| compound | system | functional | remark | binding energy versus interstitial H 5.5 Å into amorphous La$_{2}$O$_{3}$, positive if bound, p-type limit with E$_{F}$ at the a-La$_{2}$O$_{3}$ VBM [eV] | binding energy of H relative to interstitial H at 5.5 Å into the amorphous La$_{2}$O$_{3}$, positive for bound, E$_{F}$ at the a-La$_{2}$O$_{3}$ midgap [eV] |
|---|---|---|---|---|---|
| oxygen-vacancy–hydrogen complex near the interface of an amorphous La$_{2}$O$_{3}$ film on amorphous SiO$_{2}$ | 3.1 Å from interface 1 on the amorphous La$_{2}$O$_{3}$ side | HSE06 hybrid DFT | one site in one model; a lower structure may be missing; the passivant doesn't stay bonded at the defect; includes a wider rearrangement of the stack; not checked against measurements | -0.16 | 0.10 |